crystal; space group; case; theory; remark; result
MnFe2Pd4Ni5; Pmm2, no. 25; -; DFT-LDA; -; magnetic moment 1.16 Bohr magnetons per atom
divanadium trioxide (V2O3); Pnma, no. 62; -; DFT (PBE); -; magnetic moment 0.63 Bohr magnetons per atom
MgZn2O3; Cm, no. 8; +2% uniaxial strain along [010]; revPBE; doubtful: it includes the strain energy of another functional's geometry; strain energy 0.734 meV atom⁻¹
Na2ZrWS4; P-6m2, no. 187; +1.5% biaxial strain in the (11-20) plane; DFT (PBEsol); -; N(E) within ~0.2 eV of EF 0.701 states/eV per atom